Computed values

GaN(10$\bar{1}$0) with one NH$_2$ on each surface Ga atom and one H on each surface N atom, surface Ga atom (bonded to 3 N, and to O of the adsorbate; 1.8 Å below the adsorbate-free surface's top heavy atom) beside reacted atomic O (turned into H2NO (with NH2 from the slab, on Ga)), coverage 1.01 per nm² / r²SCAN ΔSCF on r²SCAN+rVV10 geometries (remark: its lab check passed, but had no case like this; other products may be lower) / ΔBE(Ga 2p3/2) vs. the substrate peak: 0.19 eV / Ga 2p3/2 CLS in the initial-state approximation, relative to the substrate peak: -0.12 eV / final-state component of the Ga 2p3/2 CLS (referenced to the substrate line): 0.31 eV
bare (100) face of TiN, Ga atom (in C2H6Ga; bonded to 2 C, and to N and Ti of the surface) of the adsorbed product of the step GaMe3 → GaMe2* + Me*, coverage 0.86 per nm² / PBEsol ΔSCF on r²SCAN+rVV10 geometries (remark: not checked against measurements; the program warned about the relaxation's electronic state; the product may have lower forms) / work-function-corrected Ga 2p3/2 core-level shift relative to Ga bonded to 3 C in gaseous GaMe3 (adsorbate-free surface Φ added): -3.98 eV
bare β-Ga2O3(010), surface Ga atom (bonded to 3 O, and to O of the adsorbate; 0.2 Å below the adsorbate-free surface's top heavy atom) beside intact adsorbed MeOH, coverage 0.73 per nm² / PBEsol ΔSCF on r²SCAN+rVV10 geometries (remark: its lab check passed, but had no case like this; the surface is metastable, as it has a lower form) / ΔBE(Ga 2p3/2) vs. the substrate peak: -0.10 eV
gaseous gallium triiodide (GaI3), Ga atom (bonded to 3 I), isolated molecule / all-electron r²SCAN ΔSCF on r²SCAN+rVV10 geometries (remark: its lab check passed, but lacked some of these elements) / shift in gallium 2p3/2 core-electron binding energy (ΔCEBE) from Ga bonded to 3 C in the free Ga(CH₃)₃ molecule: 1.97 eV